DFT results

Compound, Symmetry, System, Functional, Remark, Result
tetragonal SrGdBi, I4/mmm, -, DFT-PBEsol, -, magnetic moment 2.58 μB per atom
tetragonal Sc₂Ni₂Sn, P4/mbm, "(201) surface plane, spin-unpolarized", DFT-r2SCAN, -, workfunction 3.82 eV
trigonal indium(III) selenide, P3̄m1, -, r2SCAN+rVV10, -, energy barrier for interlayer sliding 2.61 meV/Å²
CaGaSn, P63/mmc, (10-14) surface, DFT-r2SCAN, -, workfunction 4.05 eV
orthorhombic Hg₂ZnS₃, Cmc2₁, -, r2SCAN+rVV10, -, G 19 GPa; Young's modulus of elasticity 52 GPa
rhombohedral bismuth telluride, R3̄m, Bi-site Ru, the study of a defect in HSE06 (with r2SCAN+rVV10's lattice and size correction), -, HSE06 donor ionization energy 0.85 eV; HSE06 defect acceptor level above the VBM 0.30 eV; deepest defect level from the nearest band edge (HSE06) 0.30 eV
RhSb, Pnma, (011) surface, RPBE, "on (011), next to Rh", RPBE activation energy for H₂ dissociation from the gas phase 0.35 eV; DFT-RPBE transition state energy for dissociative chemisorption of H₂ 0.35 eV; DFT-RPBE energy of side-by-side H₂ dissociation products 0.31 eV
Cs3Bi2Cl6F3, P-3m1, (10-11) surface, DFT-r2SCAN, -, E_surf 0.13 J m⁻²
cubic magnesium indium sulfide, Fd3̄m, -, r2SCAN+rVV10, -, formation energy of the most stable exchange antisite pair 0.23 eV
monoclinic Co₃Pt₇, C2/m, -, DFT-r2SCAN, -, V/N 14.2 Å³ per atom
RbHfF5, Cmce, -, DFT-r2SCAN, -, "computed smallest direct band-gap energy Eg,dir 7.55 eV"
trigonal NaPt₂Se₃, P3̄m1, -, r2SCAN+rVV10, -, G 19 GPa; Young's modulus of elasticity 50 GPa
triclinic Mg₇FeSi₄O₁₆, P1̄, -, r2SCAN+U, -, density ρ 3.38 g cm⁻³; signed distance to the hull of all other phases (positive above) 1 meV atom⁻¹
trigonal Sb₂Se, P3̄m1, -, r2SCAN+D4, -, G 21 GPa; Young's modulus of elasticity 52 GPa
orthorhombic Al₈GeO₁₄, Pmc2₁, (100) surface plane, "G0W0 from r2SCAN, with the vacuum from r2SCAN", a learned potential puts a cut that couldn't be used 0.81 J/m² lower, "one-shot GW electron affinity at the most stable facet 2.85 eV; E_vac − E_VBM (G0W0, lowest-energy surface) 8.36 eV"
hexagonal TmZr₃, P6₃/mmc, -, DFT-r2SCAN, -, density ρ 7.43 g cm⁻³; electronic DOS g(EF) 0.65 per eV per atom